Simulation summary

## YPt₂Cu in I4/mmm, (1 0 0)-oriented surface, 10.2 Å film
LDA results
remark: doubtful: it includes the strain energy of another functional's geometry
surface energy per unit area: 1.90 J m-2

## Ca₃Al₂Si₂ in Immm, (0 1 0)-oriented surface, 11.1 Å film
BLYP results
remark: doubtful: it includes the strain energy of another functional's geometry
surface energy per unit area: 0.85 J m-2